DFT results

tetragonal K2NaMnCl6 (space group #87), strontium substituting for potassium, 1-in-6 replacement | DFT-HSE06 | calculated widest band gap in the vicinity of the Fermi level: 2.231 eV | calculated HOMO-LUMO gap: 0.529 eV | M_tot per cell: 13 μ_B | maximum local spin moment: 4.544 μ_B
monoclinic Zr2Ti3Ge4 (010) (space group #14), slab thickness = 13.8 Å | DFT (LDA) | density of electronic states g(E) within roughly 0.2 eV on either side of the Fermi level: 0.787 states/eV per atom
tetragonal HfPdCu (space group #129), neutral copper monovacancy, 24-atom supercell | DFT-PBEsol | density of electronic states g(E) within roughly 0.4 eV on either side of the Fermi level: 0.384 states/eV per atom
tetragonal BeCd3S4 (space group #121), bromine substituting for sulfur, doped with 5% bromine | DFT-r2SCAN | a: 5.678 Å | c lattice constant: 11.19 Å | mean distance between the dopant and the closest atom: 2.532 Å | ΔV/V (per-atom volumes): 2.246 %
BeZnS2 (space group Pmn21), (010) surface, 7.2 Å film | DFT (LDA) | electron affinity: 3.2 eV
rhombohedral ordered InTe0.4Se0.2S0.4 (space group #166) | DFT-PBEsol | minimum optical phonon frequency ω_min at the Γ point (imaginary modes negative): 35.76 1/cm
monoclinic CsAuNH3 (space group #15) | DFT-HSE06 | calculated widest band gap in the vicinity of the Fermi level: 0.801 eV | calculated HOMO-LUMO gap: 0.801 eV
tetragonal PdIn6 (space group #123), neutral antisite indium on the palladium sublattice, 28-atom supercell | DFT-PBEsol | density of electronic states g(E) within roughly 0.4 eV on either side of the Fermi level: 0.452 states/eV per atom
rhombohedral Ca2PtAl3 (space group #166), magnesium substituting for calcium, doped with 12.5% magnesium | HSE12s | density of electronic states g(E) within roughly 0.4 eV on either side of the Fermi level: 0.361 states/eV per atom
trigonal Nb2Si3C5 (space group #156), neutral carbon monovacancy (site 1 of 5), 40-atom supercell | r2SCAN+rVV10 | density of electronic states g(E) within roughly 0.4 eV on either side of the Fermi level: 0.305 states/eV per atom
MgCdZn2Te4 (space group R3m) | PET-OMat-S (machine-learned potential) | average volume per atom: 32 Å³ per atom
V5S4 (space group I4/m), I substituting for S, 1 in 12 | DFT-r2SCAN | substitutional energy: 3.4 eV
monoclinic Mg7CuSi4 (space group #8), middle pair | DFT-HSE06 (remark: doubtful: it includes the strain energy of another functional's geometry) | energy change ΔE on forming the pair from isolated defects: 0.619 eV
orthorhombic Hf2AlSi2 (100) (space group #71), slab thickness = 5.7 Å | r2SCAN+rVV10+SOC | work function φ: 4.4 eV
tetragonal Nb3Au2 (space group #139) | DFT-PBEsol | density of electronic states g(E) within roughly 0.4 eV on either side of the Fermi level: 0.645 states/eV per atom
rhombohedral ordered PbS0.5Te0.5 (space group #166), neutral antisite lead on the tellurium sublattice, 32-atom supercell | MS-B86bl (remark: doubtful: the moment doesn't fit the electron count, so bands are partly filled on this k-mesh) | M_tot per cell: 1.781 μ_B | maximum local spin moment: 0.298 μ_B
tetragonal K2NiCl4 (001) (space group #139), slab thickness = 15.0 Å | DFT-HSE06 | ionization potential: 6.4 eV
CaAsP2 (space group P-1) | DFT-PBEsol | ΔH_f: -0.6 eV/atom
AgC6F5 (space group Cmcm), B substituting for C (site 1 of 4), 4.17% B | rVV10 | M_tot per cell: 1 μ_B | maximum local spin moment: 0.116 μ_B
B3 zinc(II) oxide | DD-r2SCANH | calculated widest band gap in the vicinity of the Fermi level: 3.137 eV | calculated HOMO-LUMO gap: 3.137 eV; vs measured: band gap 3.27 eV (zinc blende)
BaMnFeAs2 (space group I-4m2), (100) surface, 3.9 Å film | PBEsol+DMFT | maximum long-time d-shell magnetic moment in the paramagnetic phase: 3.759 μ_B | maximum short-time (τ = 0) d-shell moment: 3.872 μ_B
SrMnZrN3, film with its surfaces parallel to the (110) planes, ~9 Å thick, indexed on the ordered crystal's axes, outermost Sr replaced by Ba | DFT-PBEsol | maximum local spin moment: 1.480 μ_B
rhombohedral Zr2TiVC4 (11-20) (space group #160), slab thickness = 7.9 Å | PET-MAD-S 1.6 (machine-learned potential) | surface energy γ: 3.3 J/m^2
trigonal Ti2TaW2N5 (space group #156), neutral tungsten monovacancy (site 2 of 2), 40-atom supercell | DFT-PBEsol | density of electronic states g(E) within roughly 0.4 eV on either side of the Fermi level: 0.430 states/eV per atom
cubic chromium metal (space group #223), substitutional yttrium impurity (12-fold site), 1-in-32 replacement | revTPSS | density of electronic states g(E) within roughly 0.4 eV on either side of the Fermi level: 0.958 states/eV per atom
BeZn5S3Se3 (space group Cm), As substituting for S (site 2 of 3), 1 in 9 | DFT-PBEsol (remark: doubtful: it relaxed to a cell whose proportions differ from the given one's by over 8%) | M_tot per cell: 0.332 μ_B | maximum local spin moment: 0.065 μ_B
AlPSiS, freestanding sheet | GAM (remark: doubtful) | electron affinity: 4.0 eV
MgY2Te4 (space group I41/amd), Bi substituting for Mg, 1 in 4 | DFT-PBEsol | substitutional energy: 2.4 eV
monoclinic ordered PbS0.2Te0.8 (space group #12) | DFT-PBEsol | G_VRH: 27.17 GPa | modulus of elasticity (Hill average): 68.33 GPa | Hill-averaged Poisson ratio: 0.257 | isotropic aggregate V_P: 3.171 km/s | speed of sound (shear waves, polycrystal): 1.813 km/s
rhombohedral Ca3LaY3Te8 (space group #166), tungsten substituting for yttrium, 1-in-6 replacement | DFT-r2SCAN | a: 8.713 Å | c lattice constant: 21.87 Å | ⟨d⟩ from the doped site to its 6 NNs: 2.904 Å | ΔV/V (per-atom volumes): -2.558 %
Sr2YSbO6 (space group P21/c), (010) surface, 8.8 Å film | rev-vdW-DF2 | electron affinity: 3.7 eV
hexagonal Zr4ZnGaC2 (space group #187) | r2SCAN+SOC (remark: doubtful: it includes the strain energy of another functional's geometry) | ΔH_f: -0.7 eV/atom